DFT-PBEsol gives the point defect As_Ge in Si4C3Ge (space group Amm2) (1 out of 4) a substitution energy of -0.60 eV.